In on Si's site next to interstitial Fe in diamond cubic Si (Fd-3m) (charge 0, spin 3/2, about C2v symmetry, nucleus: Si with 4 Si at 2.35 to 2.36 Å, 4.57 Å from the atom with the most spin, mean of 2 alike) was studied in r²SCAN on HSE06 geometries, where its net spin on the atom (in its Voronoi cell) equals 0.005 electrons.
Within r²SCAN on HSE06 geometries, P incorporated on the O sublattice in monoclinic hafnium oxide (charge +2, spin 1/2, on the O site with 3 Hf at a mean 2.08 Å, about C1 symmetry, nucleus: Hf with 6 O at 2.04 to 2.20 Å and 1 P at 2.50 Å, 2.5 Å from the atom with the most spin) (remark: this charge is never the stable one) is found to have a net spin on the atom (in its Voronoi cell) of 0.046 electrons.
Within r²SCAN on HSE06 geometries, Cu on Si's site in 4H-SiC (P63mc) (4H polytype, charge +1, spin 1, on the hexagonal site of Si, about C1 symmetry, nucleus: Si with 4 C at 1.88 to 1.89 Å, 1.88 Å from the atom with the most spin) is found to have a net spin on the atom (in its Voronoi cell) of 0.005 electrons.
Within DD-PBE0 on HSE06 geometries, a Cu interstitial adjacent to C incorporated on the O sublattice in α-quartz silica (charge 0, spin 1/2, about C1 symmetry, nucleus: Si with 3 O at 1.63 to 1.65 Å and 1 C at 1.76 Å, 1.76 Å from the atom with the most spin, mean of 2 alike) is found to have a net spin on the atom (in its Voronoi cell) of 0.026 electrons.
Within PBEsol on HSE06 geometries, a vacancy on the N sublattice adjacent to Ti incorporated on the Si sublattice in beta-silicon nitride (charge -2, spin 1/2, on the N site with 3 Si at a mean 1.74 Å, about Cs symmetry, nucleus: Si with 4 N at 1.67 to 1.75 Å, 3.02 Å from the atom with the most spin) is found to have a net spin on the atom (in its Voronoi cell) of 0.034 electrons.